First-principles data

According to DFT-HSE06, cubic sodium antimonide (biaxial ε∥ = +1.5%, (001) plane) has a theoretical minimum direct energy gap of 1.068 eV. In experiments on Na3Sb (hexagonal, Na3As type, P63/mmc), the band gap is 1.1 eV (n-type). At the BEEF-vdW level, Ba₂ScO₃Cl (#129) shows an electron effective mass m* of 0.70 m_0. At the DFT-PBEsol level, La₂CoRhSi₆ (#38) shows a theoretical energy band gap of 0.00 eV. At the SevenNet-0 (machine-learned potential) level, Mg₂Hg₄S₃Se₃ (#10) shows a formation energy of -0.41 eV/atom. According to DFT-PBEsol, Ba2Ag2SnAs (P-6m2) has a D(E) averaged from about 0.2 eV below to about 0.2 eV above EF of 0.575 states/eV per atom, a direction-averaged Drude plasma frequency of 2.924 eV, an ab-plane unscreened plasma frequency of 3.562 eV, an unscreened plasma frequency along c of 0.534 eV, a mean ρ0 × λ over crystal directions of 32.08 10⁻¹⁶ Ω m² and a product of resistivity and electron mean free path in the ab plane of 22.98 10⁻¹⁶ Ω m². According to DFT-HSE06, AlB₃P₂As₂ (#156) (biaxial ε∥ = -1%, (0001) plane) has a theoretical energy band gap of 0.00 eV. At the DFT-r2SCAN level, Sc₂CuAl₃ (#166) shows a ρλ figure of merit for c-axis transport of 9.496 10⁻¹⁶ Ω m². According to LAK, ScZrPSe (#160) has a D(E) averaged from about 0.2 eV below to about 0.2 eV above EF of 0.289 states/eV per atom and a Fermi-surface average of vF of 3.232 10⁵ m/s.